Calculations on PtGaAl (space group F-43m, cubic) with r2SCAN meta-GGA yield a ΔHf of -0.81 eV/atom.
Calculations on Ba₂BiCuSe₄ (space group I-42d, tetragonal) with r²SCAN+rVV10 yield a mass per unit volume of 6.49 g/cm3 and a cohesive energy per atom of 3.97 eV/atom.
Calculations on Sr₃CoO₅ (space group P6₃mc, hexagonal) with r²SCAN+U yield a maximum local magnetic moment of 2.93 μB, a magnetization of 0.00 T and an energy change from FM to the most stable non-FM ordering of -10 meV per magnetic atom.
With r²SCAN+D4, we obtain for PtICl (space group C2/c, monoclinic) a ΔHf of -0.34 eV/atom.
Calculations on Sr₂MnCrO₆ (space group Cmc2₁, orthorhombic) with r²SCAN+U yield a maximum local magnetic moment of 2.49 μB, a magnetization of 0.10 T and an energy change from FM to the most stable non-FM ordering of -50 meV per magnetic atom.
When NaNiO2 (monoclinic low-temperature form, C2/m) is measured, the density is 4.72 g/cm³. With r²SCAN+U, we obtain for NaNiO2 (space group Pmmn) a mass per unit volume of 4.77 g/cm3.
Calculations on AgYS₂ (space group I4₁md, tetragonal) with DFT (PBE) yield a net magnetic moment μ of 0.00 μB/atom.
With r2SCAN meta-GGA, we obtain for Al₈C₃N₄ (space group R-3m, rhombohedral) a ΔHf of -0.86 eV/atom.
Calculations on RbTaWO₆ (space group Ima2, orthorhombic) with r2SCAN meta-GGA yield a mass per unit volume of 6.45 g/cm3, a decomposition energy (negative if stable) of -30 meV per atom and a cohesive energy per atom of 6.45 eV/atom.
Calculations on Rb₂NbCl₆ (space group I4/mmm, tetragonal) with r2SCAN meta-GGA yield a net magnetic moment μ of 0.00 μB/atom.
As measured, BeI2 (phase not stated) has a formation enthalpy of -192.5 kJ/mol (298.15 K). With r²SCAN+rVV10, we obtain for BeI₂ (space group I-42d, tetragonal) a ΔHf of -0.64 eV/atom.
With r2SCAN meta-GGA, we obtain for CdSbO₂F (space group P2₁/m, monoclinic) a bulk modulus B0 of 54 GPa.
With HSE06 hybrid DFT, we obtain for Zn2P2S6 (space group C2/m) a calculated direct band gap of 3.57 eV.
Calculations on FeRh₃ (space group I4/mmm, tetragonal) with r2SCAN meta-GGA yield a maximum local magnetic moment of 3.33 μB, a magnetization of 0.00 T, an absolute spin polarisation at the Fermi level of 0.0 % and an energy change from FM to the most stable non-FM ordering of -37 meV per magnetic atom.
When LiYF4 (I41/a) is measured, the shear modulus is 32 GPa and the Young's modulus is 75 GPa. Calculations on LiYF4 (space group I41/a) with r²SCAN+rVV10 yield a shear modulus of elasticity of 33 GPa and a modulus of elasticity of 89 GPa.
With r2SCAN meta-GGA, we obtain for UMn₄P₂ (space group P4₂/mnm, tetragonal) a calculated energy gap of 0.00 eV.
With r2SCAN meta-GGA, we obtain for Na₂SrNiF₆ (space group Pc, monoclinic) (element: Na) an energy above the convex hull with all sodium removed of 21 meV per atom.
With DFT (PBE), we obtain for BaPb₂NiO₆ (space group P-31m, trigonal) a ΔHf of -1.25 eV/atom.
Calculations on GdZn2 (space group Imma) with r2SCAN meta-GGA yield a calculated energy gap of 0.00 eV.
Calculations on AcPdSb (space group F-43m, cubic) with HSE06 hybrid DFT yield a calculated direct band gap of 1.19 eV.
With a study of an altermagnet's splitting in HSE06 (with r²SCAN's k-mesh correction), we obtain for RbMnI₃ (space group Imma, orthorhombic) a mean AM spin splitting at the HSE06 level of 0.023 eV.
With r2SCAN meta-GGA, we obtain for K₂Zn₂W₃O₁₂ (space group C2, monoclinic) a ΔHf of -2.15 eV/atom.
Calculations on Sc2CuHg (space group Fm-3m) with r2SCAN meta-GGA yield a volume of 19.3 Å3/atom.
Calculations on CsAsF6 (space group F-43m) with HSE06 hybrid DFT yield a calculated direct band gap of 8.55 eV, a mass per unit volume of 2.72 g/cm3 and a decomposition energy (negative if stable) of 15 meV per atom.